With DFT-r2SCAN, we obtain for strontium titanium trioxide (space group P4mm) (remark: doubtful: it includes the strain energy of another functional's geometry) an energy per atom referenced to the Amm2 structure of 0.01 meV atom⁻¹.

Calculations on the strontium copper oxide SrCu2O2 (space group I41/amd) (-0.8% (001) biaxial strain) with DFT-PBE (remark: without LO-TO splitting) yield an ω_max(Γ) of 580 cm^-1.

Calculations on the cadmium gallium tantalum arsenide Cd2GaTaAs4 (space group Pmm2) with DFT-r2SCAN yield a calculated lowest direct band-gap energy E_dir of 0.457 eV.

Calculations on the hafnium nickel silicide HfNiSi2 (space group Pmma) with DFT-PBE yield an electronic density of states near the Fermi level (within about 0.2 eV) of 0.434 states/eV per atom.

With DFT-r2SCAN, we obtain for the Pd-Ni-Cu-Sn compound PdNi6Cu2Sn3 (space group P-3m1) (under 1.5 GPa) a V/N of 13.1 Å3/atom.

With DFT-r2SCAN, we obtain for Ga2O3 (space group P-4m2) a calculated band gap of 0.00 eV. As measured, Ga2O3 (C2/m) has a band gap of 4.9 eV (direct).

Calculations on the titanium niobium indium carbide TiNbInC (space group P63mc) with SevenNet-0 (machine-learned potential) yield a lowest zone-center optical phonon frequency (negative if imaginary) of 51.35 cm^-1.

With DFT-PBE, we obtain for lithium scandium tetrafluoride (space group R-3m) ([0001]–[1-100] shear strain: +3%) (remark: doubtful) an average electron effective mass of 8.27 m0.

With DFT (LDA), we obtain for the hafnium titanium ruthenium nitride Hf2TiRuN4 (space group Pmmm) an electronic density of states near the Fermi level (within about 0.2 eV) of 0.485 states/eV per atom.

With DFT-PBEsol, we obtain for the zinc ruthenium phosphide ZnRuP2 (space group R3m) a lattice parameter a of 3.721 Å, a cell parameter along the c axis of 18.42 Å, a mass density of 5.153 g cm⁻³ and an average nearest-neighbor distance ⟨d_NN⟩ of 2.259 Å.

With DFT-r2SCAN, we obtain for In2GaAl2P5 (space group R3m) (+3.6% uniaxial strain along [1-100], other dimensions held) a strain energy E_s of 12.59 meV atom⁻¹ and a uniaxial stress (tension positive) of 4.856 GPa.

With revPBE, we obtain for Cd3HgS3Se (space group P3m1) (remark: doubtful: the gap is so narrow that the bands may be inverted) a hole conductivity effective mass (directional harmonic mean) of 0.130 m0.

Calculations on CaSrSn2O6 (space group Pmm2) with PBE+rVV10L yield a calculated band gap of 1.06 eV.

With PBE+D3(BJ), we obtain for the zirconium tin sulfide ZrSn3S8 (space group C2/m) (+1% axial strain in the [010] direction) a lattice parameter a of 23.80 Å, a b-axis lattice constant of 3.692 Å, a cell parameter along the c axis of 6.354 Å, a mass density of 4.321 g cm⁻³, an average nearest-neighbor distance ⟨d_NN⟩ of 2.574 Å and a minimum distance from S to its nearest neighbors of 2.563 Å.

With PBE+U, we obtain for Rb2FeAs2O7 (space group Cc) a V/N of 20.7 Å3/atom.

Calculations on LaPbAlTiO6 (space group P42/mmc) (-3% (001) biaxial strain) with PET-MAD-S 1.6 (machine-learned potential) yield a V/N of 11.1 Å3/atom.

With DFT (LDA), we obtain for AlB2-type ThNi2 (keeping the ThCu2 lattice) (remark: without LO-TO splitting) an ω_max(Γ) of 152 cm^-1.

With SCAN, we obtain for PtTaRu2 (space group Fm-3m) a V/N of 14.9 Å3/atom.

With PET-OMAD-S (machine-learned potential), we obtain for Sn2SiGe3 (space group Cm) a formation energy per atom of 0.07 eV/atom.

Calculations on the Fe-Mn compound FeMn (space group Pm-3m) with DFT-r2SCAN yield a mass density of 7.803 g cm⁻³, an average nearest-neighbor distance ⟨d_NN⟩ of 2.483 Å, a lattice parameter a of 2.867 Å and an average distance from the Mn site to its 8 nearest neighbors of 2.483 Å.

With MACE-MPA-0+D3(BJ) (machine-learned potential), we obtain for TiSn2S5Se (space group P3m1) a formation energy per atom of -0.77 eV/atom.

With DFT (LDA), we obtain for the potassium cadmium antimonide KCdSb (space group P4/nmm) (remark: doubtful: the k-mesh, or the interpolation on it, may be too coarse) a lowest zone-center optical phonon frequency (negative if imaginary) of 32.71 cm^-1.

Calculations on Sc2InGaO6 (space group R3) (+1% biaxial strain in the (0001) plane) with MACE-MPA-0 (machine-learned potential) yield a V/N of 11.9 Å3/atom.

With DFT-r2SCAN, we obtain for Pb5S4Se (space group I4/mmm) a calculated band gap of 0.62 eV.

Calculations on CoZr3O4F6 (space group Fm-3m) with PBE+U yield a highest spin magnetic moment among all atomic sites of 2.790 μ_B.

Calculations on GeV4C4Sn (space group P3m1) with MACE-MPA-0 (machine-learned potential) yield a polycrystalline shear modulus in the Voigt-Reuss-Hill approximation of 30.72 GPa, an E_Hill of 85.56 GPa, a c11 of 200.2 GPa, a c12 of 152.8 GPa, a c13 of 87.15 GPa and a c33 of 169.2 GPa.

Calculations on GeSc2S4 (space group I-4m2) with B3PW91 yield a calculated lowest direct band-gap energy E_dir of 2.276 eV.

Calculations on InGaS2 (space group P-6m2) (on the lattice of InGaSe2) with HSE06@PBE yield a calculated lowest direct band-gap energy E_dir of 1.254 eV.

Calculations on YCl3 (space group P63/m) (at 3 GPa) with DFT-r2SCAN (remark: doubtful) yield a hole conductivity effective mass (directional harmonic mean) of 2.042 m0.

With DFT-r2SCAN, we obtain for CSi9 (space group Cm) (-2.4% uniaxial strain along [001]) a V/N of 17.5 Å3/atom.

Calculations on indium manganite (space group R3) (under 4 GPa) with DFT-PBEsol yield a mass density of 6.632 g cm⁻³, an average nearest-neighbor distance ⟨d_NN⟩ of 1.958 Å and an average distance from the Mn site to its 6 nearest neighbors of 2.014 Å.

With DFT-PBE, we obtain for WMoSiN (space group R3m) (under 1.5 GPa) a V/N of 12.4 Å3/atom.